Relaxed structures from a DFT study of interstitial O at the Σ3 (112)[1-10] symmetric tilt grain boundary in L12 Al3Sc

They can include metastable forms and reference structures, such as a clean host or a free molecule. Learned potentials proposed many of the starting structures, and made any amorphous part.

A slab (Al180OSc60, net moment 0.5 μB), relaxed in r2SCAN with the first 40 atoms held:
241
Lattice="11.5587 7.0782 0 -11.5587 7.0782 0 0 0 37.88" pbc="T T F"
Sc -2.837 4.815 17.928
Sc 2.929 4.818 17.918
Sc -2.837 11.892 17.928
Sc 2.929 11.896 17.918
Al -5.735 4.847 17.97
Al 0.047 4.75 18.023
Al 5.824 4.847 17.97
Al 0.047 11.828 18.023
Al -9.948 7.14 18.99
Al -1.516 7.138 18.99
Al 1.611 7.14 18.99
Al 10.043 7.139 18.99
Al -7.164 7.185 18.992
Al -4.304 7.18 18.992
Al 4.395 7.185 18.992
Al 7.255 7.18 18.992
Sc 0.047 2.251 20.009
Sc 0.047 9.329 20.009
Al -7.126 4.617 20.231
Al -4.346 4.615 20.234
Al 4.433 4.617 20.231
Al 7.213 4.615 20.234
Al -1.445 4.704 20.295
Al 1.534 4.707 20.292
Al -1.445 11.782 20.295
Al 1.534 11.785 20.292
Sc -2.911 2.212 20.728
Sc 2.998 2.212 20.741
Al -5.736 9.197 20.747
Al 5.823 9.198 20.747
Sc -2.911 9.29 20.728
Sc 2.998 9.29 20.741
Al -7.139 6.947 21.748
Al 4.42 6.946 21.748
Al -10.132 7.026 21.709
Al -1.352 7.026 21.714
Al 1.427 7.026 21.709
Al 10.207 7.026 21.714
Al -4.331 6.947 21.751
Al 7.228 6.947 21.751
Al -2.542 7.126 6.481
Al 9.043 7.119 6.465
Al 0.146 0.644 6.594
O 1.625 4.216 6.607
Al 0.094 7.778 6.586
Al -5.402 7.04 6.689
Al 6.129 7.096 6.691
Al 1.906 2.455 6.883
Al 1.75 9.648 7.123
Al -1.658 2.516 7.198
Al -7.043 9.343 7.237
Al 4.449 9.394 7.236
Al -1.675 9.619 7.187
Sc -0.02 5.005 7.308
Al -4.28 9.429 7.295
Al 7.29 9.448 7.293
Sc -0.039 12.061 7.481
Al -5.757 4.716 7.978
Al 5.798 4.747 7.993
Sc 3.002 4.814 7.978
Sc 3.027 11.906 8.02
Sc -2.983 4.832 8.111
Sc -2.987 11.919 8.104
Al -10.029 7.159 8.85
Al 1.534 7.212 8.802
Al -7.144 7.197 8.933
Al -1.406 7.207 8.919
Al 4.397 7.205 8.914
Al 10.139 7.209 8.922
Al -4.227 7.233 9.059
Al 7.321 7.236 9.056
Sc 0.053 2.48 9.688
Al 2.946 2.458 9.664
Al 2.95 9.537 9.703
Sc 0.054 9.582 9.683
Al -2.843 2.466 9.784
Al -2.845 9.547 9.785
Sc 5.834 9.547 9.85
Sc -5.723 9.55 9.853
Al 1.459 4.869 10.442
Al -1.353 4.865 10.486
Al -1.354 11.955 10.492
Al 1.458 11.951 10.467
Al -7.192 4.841 10.572
Al -4.291 4.841 10.615
Al 4.371 4.846 10.565
Al 7.271 4.843 10.617
Al 0.062 0.135 11.387
Sc -8.629 7.211 11.431
Al 0.063 7.218 11.375
Sc 2.929 7.206 11.423
Al -5.739 7.2 11.456
Sc -2.827 7.193 11.479
Al 5.817 7.197 11.453
Sc 8.728 7.196 11.481
Al 1.487 2.497 12.229
Al 1.484 9.572 12.231
Al -1.376 2.484 12.257
Al -4.282 9.549 12.314
Al 4.375 9.547 12.299
Al -7.19 9.555 12.292
Al -1.377 9.567 12.254
Al 7.276 9.55 12.314
Sc 0.053 4.854 13.044
Sc -5.738 4.843 13.089
Al -2.826 4.826 13.088
Al 2.921 4.834 13.061
Sc 5.822 4.841 13.091
Al -2.826 11.905 13.091
Sc 0.049 11.932 13.056
Al 2.918 11.913 13.065
Al -10.071 7.218 13.929
Al -7.194 7.215 13.937
Al -1.384 7.215 13.941
Al 1.487 7.215 13.924
Al 4.364 7.213 13.936
Al 10.172 7.214 13.948
Al -4.277 7.212 13.953
Al 7.278 7.213 13.953
Sc -2.842 2.479 14.847
Al 0.048 2.481 14.796
Sc 2.937 2.486 14.83
Al -5.735 9.573 14.822
Sc -2.843 9.557 14.849
Al 0.046 9.558 14.799
Sc 2.935 9.561 14.832
Al 5.823 9.572 14.82
Al -7.186 4.87 15.547
Al 1.477 4.852 15.546
Al 4.372 4.87 15.547
Al 1.476 11.93 15.549
Al -1.383 4.849 15.554
Al -4.281 4.866 15.555
Al 7.277 4.867 15.557
Al -1.384 11.928 15.557
Sc -5.734 7.218 16.417
Sc 5.823 7.219 16.416
Sc 0.047 0.117 16.476
Al -8.611 7.219 16.455
Al -2.857 7.215 16.465
Sc 0.046 7.195 16.473
Al 2.947 7.218 16.454
Al 8.702 7.215 16.465
Al 1.543 2.397 17.45
Al 1.543 9.474 17.449
Al -1.449 2.396 17.456
Al -1.449 9.473 17.455
Al -7.156 9.507 17.559
Al -4.31 9.504 17.573
Al 4.403 9.507 17.56
Al 7.249 9.503 17.573
Al -2.857 4.576 22.625
Al 2.943 4.573 22.623
Al -2.857 11.655 22.625
Al 2.943 11.652 22.623
Sc -5.739 4.563 22.656
Sc 0.046 4.615 22.651
Sc 5.819 4.563 22.656
Sc 0.046 11.694 22.651
Al -1.382 2.222 23.289
Al 1.465 2.219 23.291
Al -1.382 9.3 23.289
Al 1.465 9.298 23.29
Al 7.268 9.28 23.35
Al -7.175 9.281 23.356
Al -4.29 9.28 23.35
Al 4.383 9.281 23.355
Sc -8.63 6.974 24.237
Al -5.73 6.966 24.233
Al 0.036 6.984 24.223
Sc 2.929 6.974 24.237
Al 5.828 6.965 24.233
Al 0.036 14.062 24.223
Sc -2.844 6.971 24.262
Sc 8.715 6.971 24.262
Al -7.177 4.61 25.11
Al -4.293 4.61 25.101
Al -1.399 4.611 25.089
Al 1.488 4.612 25.101
Al 4.381 4.61 25.11
Al 7.265 4.61 25.101
Al -1.4 11.689 25.089
Al 1.488 11.69 25.1
Al -2.841 2.235 25.895
Sc 0.035 2.249 25.861
Al 2.933 2.243 25.914
Sc -5.723 9.32 25.879
Al -2.841 9.313 25.895
Sc 0.035 9.328 25.861
Al 2.933 9.321 25.914
Sc 5.836 9.32 25.879
Al -10.111 6.968 26.729
Al -7.14 6.963 26.731
Al 1.448 6.968 26.728
Al 4.419 6.963 26.731
Al -4.29 6.959 26.797
Al -1.399 6.962 26.791
Al 7.269 6.959 26.797
Al 10.16 6.962 26.791
Sc -2.844 4.563 27.541
Sc -2.844 11.641 27.541
Al -5.717 4.586 27.649
Al 0.028 4.587 27.639
Sc 2.933 4.627 27.608
Al 5.842 4.586 27.65
Al 0.028 11.665 27.639
Sc 2.933 11.705 27.608
Al 1.449 2.273 28.44
Al -1.379 9.305 28.45
Al -7.139 9.352 28.442
Al 1.448 9.352 28.439
Al 4.42 9.352 28.442
Al -1.379 2.226 28.45
Al -4.306 9.302 28.455
Al 7.253 9.302 28.455
Al -8.625 7.112 28.992
Al 2.934 7.114 28.99
Al -2.844 6.848 29.329
Al 8.715 6.848 29.33
Sc -5.774 6.954 29.366
Sc 0.089 6.952 29.363
Sc 5.785 6.954 29.366
Sc 0.089 14.03 29.363
Al -7.058 4.491 30.185
Al -4.261 4.541 30.177
Al -1.426 4.542 30.18
Al 1.365 4.492 30.178
Al 4.502 4.49 30.185
Al 7.298 4.541 30.177
Al -1.426 11.62 30.18
Al 1.366 11.571 30.178
Sc -2.841 2.107 30.911
Sc 2.938 2.116 30.923
Al 0.013 2.339 30.922
Sc -2.84 9.185 30.911
Sc 2.938 9.194 30.923
Al -5.701 9.417 30.928
Al 0.013 9.417 30.922
Al 5.858 9.417 30.928
Al -8.632 6.219 31.405
Al 2.927 6.218 31.402
